DFT results

O2Si(110) surface in C222_1, thickness t = 13.0 Å
functional: rev-vdW-DF2
EA: 4.80 eV
experiment: O2Si (amorphous): electron affinity = 0.9 eV (298 K)

zinc-blende AsGa(110) surface in F-43m, thickness t = 10.2 Å
functional: r2SCAN
EA: 4.10 eV
experiment: electron affinity = 4.07 eV (single crystal, (110) face, photoelectric threshold minus gap)

GeAs2-type P2Si, atomically thin sheet, 2 layers thick
functional: HSE06@PBE
EA: 3.86 eV

cubic AsB(110) surface in F-43m, thickness t = 20.4 Å
functional: r2SCAN+D3(BJ)
EA: 4.71 eV